Computed values

Calculations on a (001)-oriented surface of I-WCu2S4 (outermost layer 2 S, subsurface Cu2W, from the bulk band edges) with HSE06 hybrid DFT yield an electron affinity (EA) of 3.97 eV.
With r2SCAN meta-GGA, we obtain for the (210) surface of rock-salt MgS (space group Fm-3m) (ending in MgS over MgS, from the bulk band edges) an electron affinity (EA) of 2.28 eV.
Calculations on a silicon–hydrogen defect pair (Si(Ga)–H(i)) in zinc blende GaP with r2SCAN meta-GGA yield a metastable (2+/+) double donor level above the valence band of 0.78 eV and a metastable (+/0) donor level above the valence band of -0.16 eV.
Calculations on antisite nitrogen on the gallium sublattice (N(Ga)) in ordered In0.125Ga0.875N (space group Cm, No. 8) (4b position, fractional coordinates 0.34, 0.25, 0.17, equilibrated with the material's decomposition products) with r2SCAN with HSE06 band edges (remark: further charges may be stable) yield a formation energy at the VBM for charge state +2 of 4.13 eV, a formation energy at the VBM for charge state +1 of 5.11 eV, a formation energy at the VBM for charge state 0 of 6.28 eV, a formation energy at the VBM for charge state -1 of 8.36 eV and a formation energy at the VBM for charge state -2 of 11.79 eV.